We ran HSE06@PBE on trigonal MgSe₆Zn₅ (space group P3m1, #156) (+1.6% biaxial strain in the (10-10) plane, other dimensions held) and found that its calculated lowest direct band-gap energy E_dir is 2.427 eV.

When trigonal AuPd₃Sn₂ (space group P3̄m1, #164) (+2% uniaxial strain along [1-100]) is calculated with GGA-PBE, the N(E) within ~0.2 eV of EF is 0.356 states/eV per atom.